DFT results

V<sub>2</sub>Fe<sub>2</sub>Co<sub>2</sub>GeSi (space group P-4m2) by r²SCAN → imaginary dielectric function ε<sub>2</sub> (interband only) at 0.5 eV 2.7, imaginary dielectric function ε<sub>2</sub> (interband only) at 0.75 eV 35, imaginary dielectric function ε<sub>2</sub> (interband only) at 1 eV 21, imaginary dielectric function ε<sub>2</sub> (interband only) at 1.25 eV 15, imaginary dielectric function ε<sub>2</sub> (interband only) at 1.5 eV 16, imaginary dielectric function ε<sub>2</sub> (interband only) at 2 eV 45
Y2O(CN2)2 (space group C2/c) by r²SCAN → mean atoms-in-molecules (AIM) basin volume for Y 12.6 Å³, mean atoms-in-molecules (AIM) basin volume for C 5.3 Å³, mean atoms-in-molecules (AIM) basin volume for O 12.8 Å³, mean atoms-in-molecules (AIM) basin volume for N 14.5 Å³
Sr<sub>6</sub>N<sub>3</sub>HCl<sub>2</sub> (space group P-3m1) by r²SCAN → mean atoms-in-molecules (AIM) charge on Sr 1.43 e, mean atoms-in-molecules (AIM) charge on N -2.01 e, mean atoms-in-molecules (AIM) charge on H -0.80 e, mean atoms-in-molecules (AIM) charge on Cl -0.87 e
BaAg<sub>2</sub>GeSeS<sub>3</sub> (space group Cm) by r2SCAN+rVV10 → electron effective mass at 2° from c* 0.19 m_e, electron effective mass along b 0.20 m_e, effective mass of electrons at an angle of 2° to the crystallographic a axis 0.32 m_e